Calculated properties

Task: estimate the DFT-HSE06 result for the (v_C + N_C) complex in diamond (C) (net spin 2 μB at charge -1 and 1 μB at charge -2) (remark: such energies were too low in their lab check).
Answer: vertical PL energy, conduction band electron captured by the defect at q = -1 0.29 eV, vertical photoionisation energy for electron release from charge state -2 0.52 eV, E_em for hole capture at q = -2 (vertical, if radiative) 4.78 eV and vertical photoionisation energy for hole release from charge state -1 5.00 eV

Q: What does DD-r2SCAN give for Cl on O's site in cubic Y2O3 (Ia-3) (net spin 0 μB at charge +1 and 1 μB at charge 0) (remark: the host also self-traps holes; such values missed their lab check)?
A: The E_em for hole capture at q = 0 (vertical, if radiative) is 4.24 eV.

Q: What does LAK on r2SCAN geometries give for an In atom (bonded to 5 O; 3.89 Å from the defect) at an O vacancy with one H 3.8 Å away (charge -1; as H on metal; the missing O was bonded to 1 Ga and 2 Zn; the metals nearest to the vacant site are In at 1.6 Å, In at 1.8 Å, Zn at 1.9 Å, Zn at 3.5 Å and In at 3.6 Å) in amorphous multicomponent oxide with In, Ga and Zn cations in a mole ratio of 5:1:3 (remark: such values missed their lab check, which had only other elements; a learned potential made the glass; it may ionize in a larger cell; metals trap two of the electrons, and in HSE06 such forms are almost never as stable as charge +1)?
A: The C_Q(¹¹⁵In) is -190 MHz.

Q: What does optB88-vdW//rev-vdW-DF2 give for NH3* → NH2* + H* on acac-precovered Rh(211) (1.7 acac/nm²) (1.78 nm² cell, acac: acetylacetonate) (remark: the same calculation in rev-vdW-DF2 missed its lab check on clean surfaces' barriers)?
A: The forward activation barrier from the adsorbed reactant is 1.15 eV and the E_TS − E(separately adsorbed products) is 1.25 eV.

Task: estimate the DFT-HSE06 result for the (In_Hf + F_O) complex in baddeleyite-type HfO2 (charge -1, spin 1/2, on the O site with 3 Hf at a mean 2.08 Å, about C1 symmetry, nucleus: O with 3 Hf at 2.10 to 2.16 Å and 1 In at 2.33 Å, 2.33 Å from the atom with the most spin) (remark: this charge is never the stable one).
Answer: oxygen-17 hyperfine interaction tensor eigenvalue closest to zero -111 MHz, ¹⁷O HFC principal value A_ii (second largest in magnitude) -112 MHz, largest-magnitude principal value of the ¹⁷O hyperfine tensor -131 MHz and core contribution to the ¹⁷O Fermi contact term 3.14 MHz

Task: estimate the HISS result for a vacancy of Si next to interstitial F in 4H-SiC (P63mc) (on the quasi-cubic site of Si, net spin 2 μB at charge -1 and 1 μB at charge -2) (remark: the spin is unsure).
Answer: mass-weighted lattice relaxation ΔQ between the -1 and -2 charge states 1.23 amu^½ Å and maximum displacement of any atom between the q = -1 and q = -2 geometries 0.21 Å

Q: What does transition-state theory on HSE06-D3(BJ)//r2SCAN+rVV10 give for the ligand transfer F* + AlCl(CH3)2 → CH3* + AlFCl(CH3), which hands CH3 to a top Al atom (originally bonded to 5 F) on (11-20) surface of α-AlF3 (1.39 nm² cell) (remark: r2SCAN+rVV10 missed its lab check on barriers; a higher saddle may lie on the way; a lower path may exist; the products lie above the transition state)?
A: The log10 of the kinetic constant in s⁻¹ for the adsorbed molecule passing over the barrier at 150 °C is 7.4, the log10 of the kinetic constant in s⁻¹ for the adsorbed molecule passing over the barrier at 250 °C is 8.4 and the log10 of the kinetic constant in s⁻¹ for the adsorbed molecule passing over the barrier at 350 °C is 9.2.

Q: What does rev-vdW-DF2 give for the band of the O-H stretch of OH bonded to two Al (the higher in wavenumber of 2 such; 2 modes per cell) at the reacting site before the step O-H* + HfBr4 → O-HfBr3* + HBr on hydroxylated α-Al2O3(0001), with 15.3 bridging OH per nm² (1.4 nm² cell) (remark: such values missed their lab check in r2SCAN+rVV10)?
A: The ω_harm (intensity-weighted mean) is 3732 1/cm.

Q: What does DFT-PBEsol give for the band of the O-C stretch of CH3 bonded to O (mixed with the Hf-O stretch of O bonded to C and Hf; the highest in wavenumber of 3 such; one mode per cell) at the reacting site before the step O-Hf(OMe)3* + H2S → O-Hf(OMe)2(SH)* + MeOH (earlier: Hf(OMe)4 monomer binds at O-H and loses OMe as MeOH) on α-cristobalite SiO2(101) with 4.9 single silanols per nm² (1.6 nm² cell) (remark: not checked against measurements)?
A: The I_IR per cell (E ⊥ surface) is 170 km/mol.

Task: estimate the DFT-r2SCAN result for Ba_B in monoclinic Al7BN8 (Cm, No. 8) (an ordered alloy).
Answer: number of singly occupied orbitals in the +2 charge state 1, number of singly occupied orbitals in the +1 charge state 0.0, number of singly occupied orbitals in the 0 charge state 1 and number of singly occupied orbitals in the -1 charge state 0.0

Task: estimate the B3LYP-D4/C-PCM result for the second transition state for Si-N bond cleavage in the silicon nitride cluster model Si(NH2)2(OH)-NHSiH3 by H3PO4 in water (3 further explicit waters, etchant at 1 mol/L, associative path; at this point: 2 H transfers).
Answer: distance between the central Si and the leaving N 1.727 Å and absolute value of the imaginary frequency 673 1/cm

Q: What does rev-vdW-DF2//r2SCAN+rVV10 give for the ligand transfer F* + TiCl4 → Cl* + TiFCl3, which hands Cl to a top Mg atom (originally bonded to 5 F) on MgF2(110) slab (1.58 nm² cell) (remark: not checked against measurements)?
A: The E_ads before reaction (negative = bound) is -1.08 eV.